HSE06 on r²SCAN+rVV10 geometries gives a freestanding (111)-oriented monoclinic HfO2 (P21/c) thin film with a thickness of 3 cation layers (with 4 × (O replaced by 2 F) on each face per 49 Å² cell) (remark: this method missed its lab check; the k-mesh can miss a band edge) a bulk-referenced ionization potential (average of the two surfaces) of 10.61 eV.

r²SCAN+rVV10 predicts that an antipolar Pbca Hf0.5Zr0.5O2 (100) slab in vacuum (6 cation layers) (indexed on a 10.0 × 5.2 × 5.1 Å cell, Hf and Zr in alternate planes, bare) (remark: the same calculation in HSE06 missed its lab check; the k-mesh can miss a band edge) has a bulk-referenced ionization potential (average of the two surfaces) of 7.84 eV.

r²SCAN+rVV10 gives a free-standing (201) film of 5 cation layers cut from antipolar orthorhombic (Pbca) ZrO2 (indexed on a 10.1 × 5.3 × 5.1 Å cell, bare) (remark: not checked against measurements; it may have no barrier to the lower form; only metastable; the k-mesh can miss a band edge) an ionization energy of the surface with the higher vacuum level of 6.25 eV, an ionisation energy on the lower-vacuum-level side of 5.97 eV, a χ (face with higher E_vac) of 2.57 eV, a lower-vacuum-level-side electron affinity of 2.29 eV and a calculated band gap (counting any surface states) of 3.68 eV.